Simulation summary

We ran r²SCAN on Ti substituting for Al at the coincidence interface of Al3Sc(111) with N-terminated TiN(111) (one impurity atom per 0.87 nm², near-coincidence match of 1:4 surface cells, in-plane rotation 0°, misfit accommodated by straining TiN -3.4% and -3.4%) (remark: not checked against measurements; an idealized interface, with no sites tried inside the TiN) and found that its impurity segregation energy at the most favourable site with respect to a substitutional lattice site in bulk Al3Sc (negative = exothermic) is -1.58 eV.